DFT results

formula; space group; case; functional; remark; result
monoclinic Zn2V3O8; C2/m; -; r²SCAN; doubtful: the cell isn't fully relaxed; largest atomic spin magnetic moment 0.863 Bohr magnetons
rhombohedral Pt3Ni4; R-3m; (11-20)-oriented surface, 5.3 Å film; PBEsol; -; surface formation energy 2.3 J/m^2
langasite-type Sr3Fe3Si2SbO14; -; Zn_Fe defect, 1 in 6; vdW-DF2; not the ground state; "net μ_spin per cell 24 Bohr magnetons; largest atomic spin magnetic moment 3.977 Bohr magnetons"
rhombohedral InAlO3; R3c; (11-20)-oriented surface, 5.1 Å film; PBEsol+D3(BJ); -; calculated energy band gap 1.7 eV
SrAgCu; -; (11-20) film, about 11 Å thick, with Pd for the outermost Ag; PBEsol; -; electron work function 3.3 eV
Ni2InSn2; Pmmn; (100) surface, 6.6 Å film; HSE06; -; electron work function 4.5 eV
Mo2SnS6; P3m1; P substituting for S (site 5 of 6), 1 in 24; HSE06+D3(BJ); -; calculated energy gap between occupied and unoccupied states 0.000 eV
orthorhombic TaNb2WSe8; Pmm2; W_Ta^{0} defect, 48-atom cell, from the pure elements; rVV10; -; defect formation energy 0.7 eV